Simulation summary

Formula & Space group & Case & Functional & Remark & Result \\
\hline
VB & Fm-3m & (110) surface, 10.6 Å film & PBE & - & average nearest-neighbor distance 2.107 Å; slab thickness between the outermost nuclei 9.183 Å; minimum nearest-neighbour distance 2.034 Å \\
ordered Sr0.5Ca0.5TiO3 & I-42m & - & r²SCAN & doubtful: the cell and its end members may not have kept one structure & mixing energy relative to CaTiO3 and SrTiO3 in the I4/mcm structure 7.884 meV atom⁻¹ \\
Al2NP & P3m1 & (11-20) surface, 5.2 Å film & LDA & - & ionization potential 5.53 eV \\
Ti2Mo3 (100) & C2/m & 6.3 Å thick film & EAM (force field) & - & specific surface energy 1.69 J/m2 \\